Computed values

r2SCAN+rVV10 predicts that the reaction S-S + HCl → S-Cl + H-S of one molecule with one S-S bond in a-GeS2 (at one 2.06 Å bond picked for a low transition state, with the attacked S bonded to 1 S and 1 Ge, and the leaving S to 2 S at an angle of 107° to the bond, with the molecule beside it, before it reacts) (remark: a learned potential made the glass) has a S(attacked)–S(leaving) distance of 2.06 angstrom, a distance of the molecule's chlorine atom from the attacked sulfur atom of 3.71 angstrom, a distance between the Cl of the molecule and the transferred H of 1.28 angstrom and a r(leaving S···transferred H) of 3.61 angstrom.